Formula  Space group  System  Functional  Remark  Result
V2AlC  P63/mmc  interstitial B, most stable site, B next to 3 Al and 3 V, B taken from B2H6 with release of H2  RPBE on rescaled r²SCAN geometries  not checked against measurements  solution energy E_sol excluding zero-point energy 1.92 eV; solution energy with zero-point vibrational energy (ZPVE) evaluated at the r2SCAN level 1.58 eV
reaction Al(N(CH3)3)* → Al* + N(CH3)3* on Al/Cu-terminated θ-CuAl2(101)  -  -  optB88-vdW//rev-vdW-DF2  the same calculation in rev-vdW-DF2 missed its lab check  activation energy (Ea) relative to the adsorbed reactant state 0.67 eV